According to r2SCAN molecular dynamics, the recoil ejection of MoF from the surface of F-modified Mo(110) (7.2 F nm⁻² added to the bare surface) (kick along the outward normal to the group MoF as a whole with ligands that it shared with its neighbours, which has 10 Mo-Mo, 1 Mo-F and 2 F-Mo bonds to the surface and whose Mo lies 1.40 Å below the highest atom, 0.84 nm² cell at 0 K, one trajectory after a recoil of 9.206 eV) has a MoF center-of-mass kinetic energy along the surface normal at 158.82 fs of 0.77 eV, a MoF center-of-mass kinetic energy along the surface normal at 211.13 fs of 0.42 eV and a MoF center-of-mass kinetic energy along the surface normal at 279.78 fs of 0.24 eV.